First-principles data

Compound; Method; Remark; Adatom energy at the step bottom relative to the terrace [eV]
single Hf atom adsorbed at a close-packed step of Cu(100); RPBE; the adatom is metastable, as it's lower once it enters or rearranges the surface; -0.742